Calculated properties

At the r²SCAN level, a vacant Hf site paired with H at an interstitial site in orthorhombic hafnium oxide (HfO2) (Pca2_1, No. 29) (charge -3, C1 symmetry, local vibrational mode: the highest of 2, mainly a stretch of O-H) shows a v = 0 → 1 transition wavenumber in this mode's one-dimensional anharmonic potential of 3543 cm⁻¹, a first-overtone band position including anharmonicity of 6920 cm⁻¹, an anharmonic fundamental frequency with H replaced by D of 2612 cm⁻¹, a ν(H)/ν(D) (anharmonic) of 1.357 and a (ν_anh − ν_harm)/ν_harm of -4.4 %.
According to r²SCAN, substitutional Pt paired with H at an interstitial site in silicon (Si) (charge +1, Cs symmetry, local vibrational mode: the highest of 2, mainly a stretch of Pt-H) (remark: the structure may be metastable in r2SCAN; may depend on the cell's size and k-points; the neighbours' giving way would lower it by roughly 2%) has a v = 0 → 1 transition wavenumber in this mode's one-dimensional anharmonic potential of 1704 cm⁻¹, a first-overtone band position including anharmonicity of 3341 cm⁻¹, an anharmonic fundamental frequency with H replaced by D of 1222 cm⁻¹, a ν(H)/ν(D) (anharmonic) of 1.394 and a (ν_anh − ν_harm)/ν_harm of -3.7 %.